Tl2ThI2Br4 in No. 12 by hybrid DFT (HSE06) => calculated smallest direct band-gap energy Eg,dir 4.42 eV, calculated energy gap including spin-orbit interaction 3.85 eV, calculated lowest direct bandgap including spin-orbit interaction 4.00 eV